Calculated properties

One H2O molecule in bond-switch-generated a-SiO$_2$ of normal density (single-cell bottleneck, center-to-nearest-atom distance 2.47 Å in the pristine glass, closest approach 1.75 Å between H and O) was studied in r2SCAN+rVV10 (remark: the glass is a bond-switching model; a lower path may be missing), where its diffusion jump length λ equals 2.4 Å, its greatest start-to-end displacement of an atom of the glass matrix in the activated hop equals 0.2 Å, its diffusion barrier of that individual hop from its less stable site, with coarser settings equals 0.06 eV and its diffusion barrier of that individual hop from its more stable site, with coarser settings equals 0.23 eV. A Zn atom (bonded to 4 O; to 3 O without the defect; 3.04 Å from the defect) at an O vacancy holding one H (charge -1; as H on metal; the missing O was bonded to 1 In, 1 Ga and 1 Zn; nearest metals Zn at 1.6 Å, In at 2.0 Å, Ga at 2.5 Å, Zn at 3.1 Å and Zn at 3.5 Å) in a-InGaZnO$_4$ model prepared by cooling at 270 K/ps was studied in HSE06 on r2SCAN geometries (remark: such values missed their lab check; a learned potential made the glass; it may ionize in a larger cell; metals trap two of the electrons, and in HSE06 such forms are almost never as stable as charge +1; includes a lasting rearrangement of the glass), where its electric quadrupole interaction constant C_Q(⁶⁷Zn) equals 15.7 MHz. Within rev-vdW-DF2, the reaction Ru(cymene)(chd)* → Ru(cyclo[C(CH(CH3)2)CHCHC(CH2)CHCH])(chd)* + H* on Ru(0001) precovered with 10.1 H per nm² (1.59 nm² cell, chd: 1,3-cyclohexadiene, cymene: p-cymene) (remark: the search may have missed a lower arrangement of the layer) is found to have a TS C···H distance (bond cleavage) of 1.43 Å, an absolute value of the transition-state imaginary frequency, frozen slab of 867 cm⁻¹, a net Bader charge of the adsorbate at the transition state of -0.09 e and a change in forward activation energy on including zero-point energy of -0.12 eV. The reaction O-H* + Ru(EtCp)2 → O-Ru(EtCp)* + EtCpH (Ru(EtCp)2 = bis(ethylcyclopentadienyl)ruthenium) at a full inhibitor layer of 3-hexyne (bound by hexyne + H* → C6H11*; 2.5 per nm²), less one molecule per cell, on OH-terminated amorphous HfO$_2$ (6.7 OH nm⁻²) (supercell area of 1.19 nm²) was studied in ωB97M-V//r2SCAN+rVV10 (remark: not checked against measurements; from a constrained structure, not a true saddle; one patch of a glass that a learned potential made), where its saddle-point energy relative to the isolated reactants equals 1.43 eV and its inhibitor-induced shift in transition-state energy (inhibited minus uninhibited surface, each at its best site) equals 0.52 eV.